Q: What does r2SCAN ΔSCF on r2SCAN+rVV10 geometries give for a surface O atom (bonded to 3 Hf, and to S of the adsorbate; 1.0 Å below the adsorbate-free surface's top heavy atom) beside intact adsorbed SO2 on hydroxylated (-111) face of monoclinic-phase HfO2 bearing 2.3 terminal and 2.3 bridging OH groups per square nanometer (surface concentration Γ = 0.76 nm⁻²) (remark: its lab check passed, but had no case like this)?
A: The binding energy Eb of the oxygen 1s level with respect to the vacuum level of the surface without adsorbates (calibrated to one measured line) is 537.04 eV, the ΔEB(O 1s) relative to the substrate line is 1.84 eV, the O 1s initial-state shift vs. the substrate line is 1.44 eV and the relaxation contribution to the O 1s chemical shift with respect to the substrate peak is 0.40 eV.

Task: estimate the optB86b-vdW on r2SCAN geometries result for vacancy-assisted niobium migration in hafnium carbide (HfC) [Fm-3m, #225] (at a Hf lattice site with a paired Hf vacancy, rich limits bounded by the pure elements or by spontaneously forming vacancies, no competing compounds included) (remark: the same calculation in r2SCAN missed its lab check; diffusion in real samples may be far faster).
Answer: Ea for diffusion, equilibrium cv, Hf-rich 14.28 eV and Ea for diffusion, equilibrium cv, C-rich 12.86 eV

Task: estimate the rev-vdW-DF2 result for an ordered monolayer of the carboxylic acid C5H10O2 (R-COOH → RCOO* + ½ H2, R = butyl) on pristine Re(0001) (molecules packed at 4.36 per nm², 2 to a cell) (remark: this kind of calculation missed its lab check; such tilts were far too large).
Answer: mean polar angle of the tail axes w.r.t. the surface normal 55 deg

Q: What does r2SCAN+rVV10//rev-vdW-DF2 give for Ir(cyclo[C(CH2)CHCHCHCH]) adsorbed on Ir(211) precovered with 3.7 O per nm² (1.09 nm² cell) (remark: the same calculation in rev-vdW-DF2 missed its lab check on clean surfaces; an adsorbate's ring lies on the surface, and has nearly left its metal; it binds differently on the clean surface)?
A: The adsorption energy difference from the bare surface (positive if weaker) is 1.07 eV.

Task: estimate the rev-vdW-DF2 result for the reaction N2H4* → 2 NH2* on Ru(10-15) precovered with 1.8 (Cp) per nm² (1.69 nm² cell) (remark: not checked against measurements).
Answer: reaction energy relative to isolated adsorbed species, without coadsorbate interactions -2.37 eV

Q: What does r2SCAN+rVV10 give for the band of the bend of OH bonded to two Zr (mixed with the antisymmetric Zr-O stretch of OH bonded to two Zr; the 4th highest in wavenumber of 4 such; one mode per cell) at the reacting site after the step O-H* + HfCl4 → O-HfCl3* + HCl on OH-terminated monoclinic ZrO2(001) (7.5 bridging OH nm⁻²) (supercell cross-section 1.1 nm²) (remark: the product may have lower forms; less sure, as it couples to atoms that were held)?
A: The relative contribution of the named vibration to the band is 44 %.

Q: What does LAK on r2SCAN geometries give for an O atom (bonded to 3 In and 1 Zn; 3.27 Å from the defect) at interstitial H (charge +1; as a hydroxyl; nearest metals In at 2.7 Å, In at 2.8 Å, Zn at 2.8 Å, In at 2.9 Å and In at 3.1 Å) in amorphous In-Zn oxide (In:Zn = 2:1) (remark: such values missed their lab check; a learned potential made the glass)?
A: The C_Q(¹⁷O) is -0.77 MHz.

Task: estimate the r2SCAN+rVV10//rev-vdW-DF2 result for the reaction cyclo[CH2CH2CHCHCH]* → CpH* + H* on Al/Cu-terminated θ-CuAl2(101) (remark: the same calculation in rev-vdW-DF2 missed its lab check).
Answer: ETS − EIS, with the adsorbed reactant as initial state 0.81 eV

Q: What does B2GP-PLYP-D3(BJ)//ωB97X-D3(BJ) give for the gas-phase dissociative ionization e⁻ + RuH(hfac)(CO)2 → Ru(hfac)(CO)2⁺ + H + 2 e⁻ (hfac: hexafluoroacetylacetonato) (remark: not checked against measurements)?
A: The thermodynamic threshold (T = 0 K) is 11.49 eV.

Task: estimate the rev-vdW-DF2//r2SCAN+rVV10 result for the etch step (*Si)(*SiH)2Si• + XeF2(g) → (*Si)(*SiH)2SiF + XeF(g) (the dangling bond taking F from XeF2) on (110) surface of silicon with every outermost atom terminated by a single hydrogen atom (supercell cross-section 1.25 nm²) (remark: r2SCAN+rVV10 missed its lab check on barriers; a barrierless path may exist; semilocal DFT tends to lower or remove radicals' barriers).
Answer: forward barrier from the adsorbed state -0.04 eV and ETS (relative to separated reactants) -0.36 eV

Task: estimate the HSE06 on r2SCAN geometries result for a single interstitial Mn atom in a-HfSiO4 (q = +2, midgap Fermi level, mean over the most stable site in each supercell) (remark: not checked against measurements; a learned potential made the glass).
Answer: formation energy with μ_Mn set to the energy of an isolated Mn atom -4.19 eV

Task: estimate the r2SCAN result for a Ga atom (bonded to 5 O; to 4 O without the defect; 2.80 Å from the defect) at an O vacancy holding two H (charge 0; as two H on metals; the missing O was bonded to 2 In and 2 Ga; nearest metals In at 1.9 Å, Ga at 2.1 Å, In at 2.1 Å, Ga at 2.9 Å and Ga at 3.4 Å) in a-InGaO (In:Ga = 2:1) (remark: not checked against measurements; a learned potential made the glass; includes a lasting rearrangement of the glass; with the core hole its sign may differ).
Answer: initial-state contribution to the Ga 1s binding energy shift from the average over Ga atoms in the defect-free film -0.05 eV and initial-state Ga 1s core-level shift (CLS) from the same atom's binding energy in the pristine structure -0.15 eV

Q: What does r2SCAN give for an ordered alloy with Sn on 1 of 8 In sites in indium phosphide (InP) [F-43m, #216] (neutral In7SnP8 supercell, space group F-43m, uniaxial tension along [111], all other stress components relaxed)?
A: The volume change at 15% tensile strain is 8.5 %, the volume change at 17.5% tensile strain is 10.7 %, the volume change at 18.8% tensile strain is 11.9 % and the volume change at 20% tensile strain is 13.3 %.

Task: estimate the rev-vdW-DF2 result for solid Pd(C11H21N2)(allyl) (C11H21N2 has SMILES CC(=CC(C)=NC(C)C)[N-]C(C)C) (molecular solid crystallizing in P21/c, primitive cell containing 4 formula units).
Answer: average length of the Pd–N bonds 2.090 Å, average length of the Pd–C bonds 2.165 Å, shortest non-bonded C...H distance between molecules 2.69 Å, closest intermolecular H···H contact 2.16 Å, shortest non-bonded N...H distance between molecules 2.73 Å and shortest non-bonded Pd...C distance between molecules 3.80 Å

Q: What does r2SCAN give for an O atom (bonded to 2 Ga and 1 Zn; 2.82 Å from the defect) at interstitial H (charge -1; as a hydroxyl; nearest metals Ga at 2.5 Å, Ga at 2.5 Å, Ga at 2.6 Å, Ga at 3.0 Å and Ga at 3.1 Å) in a-GaZnO (Ga:Zn = 2:1) (remark: such values missed their lab check; a learned potential made the glass; metals trap two of the electrons; includes a lasting rearrangement of the glass; the sign means little, as η is near 1)?
A: The C_Q(¹⁷O) is -5.30 MHz and the EFG asymmetry parameter η is 0.99.

Q: What does r2SCAN+rVV10 give for ZrCl4 on an initially clean, non-crystalline Al2O3 surface (adsorbed without dissociation, 0.90/nm²) (remark: one small patch, and a learned potential made the glass; at best metastable, as a reacted form is lower in r2SCAN+rVV10)?
A: The slab deformation energy is 1.70 eV, the E(adsorbate in adsorbed geometry) − E(relaxed free adsorbate) is 1.96 eV, the adsorbate-surface interaction energy relative to the deformed fragments is -6.76 eV, the non-local van der Waals contribution to the adsorption energy is -0.43 eV, the ΔZPE of adsorption is 0.04 eV and the maximum harmonic frequency of the adsorbate is 403 cm^-1.

Task: estimate the HSE06 result for the arsenic vacancy near the interface between Al2O3 and In-terminated InAs(001) (2.0 Å into the InAs from interface 1, the upper cation-terminated (001) face of InAs against Al2O3, at a site bonded to 4 In, Fermi level at the VBM of InAs, against grey As) (remark: one site in one model; includes a wider rearrangement of the stack; not converged with the cell's size; not checked against measurements).
Answer: ΔEf, charge state -3 5.88 eV

Task: estimate the HSE06 result for phosphorus-site silicon (Si_P) in gallium phosphide (GaP) (charge 0, spin 1/2, about Cs symmetry, nucleus: Si with 4 Ga at 2.36 to 2.45 Å, part of the defect and with the most spin) (remark: probably depends on the cell's size; sensitive to the k-mesh; the isotropic part lacks core polarization).
Answer: isotropic ²⁹Si hyperfine parameter A_iso -1.08 MHz and ²⁹Si anisotropic hyperfine parameter b (with A∥ = a + 2b) -29.9 MHz

Task: estimate the HISS result for interstitial O near the SiO2/Si(111) interface (9.0 Å into the Si from interface 2, bonded to 2 Si at charge 0) (remark: one site in one model; shallow levels aren't counted).
Answer: stable charge state throughout the Si band gap 0.00 e

Task: estimate the HSE06 (relaxed in HSE06) + transition-state theory with r2SCAN prefactors result for Cl interstitial in amorphous In-Zn-O (In:Zn = 1:1) (site average) (remark: a learned potential made the glass; not checked against measurements; a lower hop is often missed; one hop doesn't show how mobile it is).
Answer: log10 Γ for the lowest-barrier hop of Cl to another site, Γ in s⁻¹, q = -1, 100 °C -4.2, log10 Γ for the lowest-barrier hop of Cl to another site, Γ in s⁻¹, q = -1, 250 °C 0.6 and log10 Γ for the lowest-barrier hop of Cl to another site, Γ in s⁻¹, q = -1, 400 °C 3.3

Task: estimate the r2SCAN-D4//ωB97X-D3(BJ) result for the gas-phase ion-pair formation e⁻ + ZrCl3(hfac) → ZrCl3⁺ + hfac⁻ + e⁻ (hfac: hexafluoroacetylacetonato) (remark: not checked against measurements).
Answer: thermodynamic threshold (T = 0 K) 8.81 eV

Q: What does rev-vdW-DF2 give for SiHI2 adsorbed on Si-terminated MnP-type RhSi(011) (axes b < a < c) precovered with 12.6 Si per nm² (1.58 nm² cell) (remark: this method missed its lab check on clean surfaces; an adsorbed state may be short-lived; the search may have missed a lower arrangement of the layer)?
A: The adsorption energy difference from the bare surface (positive if weaker) is 0.80 eV.

Q: What does LAK on r2SCAN geometries give for an O atom (bonded to 2 In and 1 Zn at 1.91 to 2.13 Å) in a-InZnO (In:Zn = 1:5) (melt-quench model no. 5, without defects) (remark: such values missed their lab check; a learned potential made the glass)?
A: The C_Q(¹⁷O) is 4.04 MHz.

Task: estimate the RPBE//r2SCAN+rVV10 result for the reaction O-H* + O-SnMe(NMe2)2* → (O)2SnMe(NMe2)* + HNMe2 (later ligand exchange; following O-H* + SnMe(NMe2)3 → O-SnMe(NMe2)2* + HNMe2; the grafted Sn is bonded to one O of the surface) on amorphous SiO2 with 4.1 OH per nm² (1.45 nm² cell) (remark: r2SCAN+rVV10 missed its lab check on barriers; a higher saddle may lie on the way; one patch of a glass that a learned potential made).
Answer: energy barrier 0.21 eV, ΔE‡_rev (adsorbed products → TS) 0.57 eV and overall barrier Eb (biggest climb from any state to a downstream state, up to and including desorption) 0.23 eV

Task: estimate the PBEsol (partly with r2SCAN force constants) + T-matrix result for interstitial Fe in C [Fd-3m] (charge +2) (remark: not checked against measurements; from a small supercell, whose images affect the defect strongly).
Answer: lowest resonant phonon-scattering frequency, sharp or broad, from the scattering phase shifts 6.1 THz

Task: estimate the LAK on r2SCAN geometries result for a Zn atom (bonded to 4 O; 3.64 Å from the defect) at interstitial H (charge -1; as H on metal; nearest metals Zn at 1.6 Å, Zn at 1.7 Å, Zn at 3.1 Å, Zn at 3.5 Å and Ga at 3.5 Å) in a-GaZnO (Ga:Zn = 1:5) (remark: such values missed their lab check; a learned potential made the glass; usually not the lowest form at this charge; includes a lasting rearrangement of the glass).
Answer: ⁶⁷Zn C_Q -15.4 MHz

Q: What does r2SCAN with semicore states give for an O atom (bonded to 3 Ga at 1.79 to 1.93 Å) in amorphous In-Ga oxide (In:Ga = 1:2) (defect-free, quenched sample 4) (remark: such values missed their lab check; a learned potential made the glass; the sign means little, as η is near 1)?
A: The C_Q(¹⁷O) is 4.58 MHz.

Q: What does r2SCAN+rVV10 give for a surface Ge atom (bonded to H and 3 Ge; 0.5 Å below the adsorbate-free surface's top heavy atom) beside reacted H2Se (split into HSe (on Ge) and H (on Ge)) on clean Ge(100)-p(2×2) surface with asymmetric dimers (surface concentration Γ = 0.78 nm⁻²) (remark: other products may be lower)?
A: The Ge-H bond distance is 1.53 Å, the shortest Ge–Ge bond length is 2.45 Å and the largest bonded Ge–Ge distance is 2.50 Å.

Q: What does rev-vdW-DF2 give for solid Tb(C5H4SiMe3)3 (C5H4SiMe3 has SMILES C[Si](C)(C)c1cc[cH-]c1) (molecular solid, Pbca (No. 61), 8 formula units per unit cell) (remark: this method missed its lab check on differences between like compounds; this functional's sublimation energies depend on the pseudopotentials)?
A: The ΔE_sub (static, no vibrations) is 156.6 kJ/mol, the enthalpy of sublimation at 298 K, estimated as the static sublimation energy minus 2RT is 151.6 kJ/mol, the E(unrelaxed isolated molecule) − E(crystal per molecule) is 165.3 kJ/mol and the intramolecular energy change on going from the crystal conformation to the relaxed gas-phase conformation is -8.7 kJ/mol.

Q: What does r2SCAN on r2SCAN+rVV10 geometries give for an O atom (bonded to Mo, and to Ta of the surface) of intact adsorbed MoO2Cl2 on amorphous Ta2O5 surface at a coverage of 4.7 OH per nm² (surface concentration Γ = 0.79 nm⁻²) (remark: one small patch, and a learned potential made the glass; the surface is metastable, as it has a lower form)?
A: The ground-state Bader charge of O is -0.95 e, the Bader charge on O in the core-hole state, including the charge of the hole is -0.65 e and the increase in the adsorbate's Bader electron population with the core hole (an overestimate of the charge transfer) is 0.31.

Task: estimate the PBE0-D3(BJ)//ωB97X-D3(BJ) result for the gas-phase dissociative electron attachment e⁻ + ScCp2(SH) → ScCp2⁻ + SH (remark: not checked against measurements; a ground state's spin is unsure).
Answer: thermodynamic threshold (T = 0 K) 3.70 eV

Task: estimate the optB88-vdW on rev-vdW-DF2 geometries result for an ordered monolayer of the phosphonic acid C10H6F17O3P (R-PO(OH)2 → RPO3H* + H*, R = 1H,1H,2H,2H-perfluorodecyl, H* on a surface anion) on bare (010) facet of the β polymorph of Ga2O3 (molecules packed at 2.91 per nm², 2 to a cell) (remark: this kind of calculation missed its lab check; such changes were mostly too negative; protons moved, so the layer isn't quite the equation's product; includes a rearrangement of the surface).
Answer: work function shift ΔΦ on coating (vacuum-level step, excluding band bending) 0.64 eV